DFT results

Calculations on a Ge adatom on Ru(0001) with r2SCAN+rVV10 (remark: this method missed its lab check on barriers) yield an adatom migration barrier for hopping in the most favorable direction of 0.257 eV.

With r2SCAN+rVV10, we obtain for a single P adatom on Ir(111) (remark: this method missed its lab check on barriers) an adatom migration barrier for hopping in the most favorable direction of 0.554 eV.

Calculations on a single N adatom on Co(0001) with RPBE (remark: the same calculation in r2SCAN+rVV10 missed its lab check on barriers) yield an adatom migration barrier for hopping in the most favorable direction of 0.441 eV.

With DFT (PBEsol), we obtain for Cu adatom on Cu(111), 1.5% biaxial tension (remark: not checked against measurements) an adatom migration barrier for hopping in the most favorable direction of 0.064 eV.

Calculations on a single Cu adatom on Mo(110) with RPBE (remark: the same calculation in r2SCAN+rVV10 missed its lab check on barriers) yield an adatom migration barrier for hopping in the most favorable direction of 0.207 eV.

With DFT (PBEsol), we obtain for a single Mo adatom on In-substituted Ta(110) (In in 1/4 of the top layer) (remark: not checked against measurements; the added element's arrangement is assumed) an adatom migration barrier for hopping in the most favorable direction of 1.655 eV and an exchange-mechanism migration barrier of the adatom at the surface of 0.931 eV.

With r2SCAN+rVV10, we obtain for a single Ru adatom on In-substituted W(110) (In in 1/4 of the top layer) (remark: not checked against measurements; the added element's arrangement is assumed) an adatom migration barrier for hopping in the most favorable direction of 1.839 eV and an exchange-mechanism migration barrier of the adatom at the surface of 2.080 eV.

With r2SCAN+rVV10, we obtain for an isolated V atom on a single MoS₂ layer (remark: this method missed its lab check on barriers) an adatom migration barrier for hopping in the most favorable direction of 0.668 eV.